Calculated properties

## clean Si(100) (p(2×2), buckled dimers), one impact of a neutral 50 eV Ar atom, incident along the normal, on a line that passes 1.31 Å from Si 0.7 Å below the top and 0.90 Å from Si 1.4 Å below the top, slab at 0 K, at the moment of the greatest force on the projectile
RPBE on r2SCAN geometries results
remark: not checked against measurements; one trajectory, not a mean
potential energy change ΔE_pot from the resting slab and far-off projectile: 20.37 eV